* first intermediate in the aqueous cleavage of the Si-O bond of SiF3-OGa(OH)2(H2O) (a cluster model of a silicate of Ga) by acid hydrolysis with H3O⁺, 3 further explicit waters, etchant at 1 mol/L, associative path; at this point: adduct: B3LYP-D4/C-PCM interatomic distance r(Si-O) for the bond to the departing group 1.595 Å
* SiO$_{2}$ cluster model Si(OSiH$_{3}$)(OH)$_{2}$-OSiH$_{3}$ at the intermediate stage of aqueous H$_{3}$O⁺ acid hydrolysis of its Si-O bond, 2 further explicit waters, etchant at 1 mol/L, associative path; at this point: adduct: B3LYP-D4/C-PCM interatomic distance r(Si-O) for the bond to the departing group 1.886 Å
* intermediate 2 for water attack cleaving the Si–O bond of Si(OH)$_{2}$F–OSi(OH)$_{3}$, a cluster model of SiO$_{2}$, in aqueous solution, 4 further explicit waters, in pure water, associative path; at this point: adduct: B3LYP-D4/C-PCM interatomic distance r(Si-O) for the bond to the departing group 1.656 Å
* TS2 (Si(OH)F$_{2}$-OSiH$_{3}$ + HF, Si–O cleavage, SiO$_{2}$ cluster model, aq.), no further explicit waters, etchant at 1 mol/L, associative path; at this point: H transfer: B3LYP-D4/C-PCM interatomic distance r(Si-O) for the bond to the departing group 1.812 Å, abs(ν$_{imag}$) 1432 cm^-1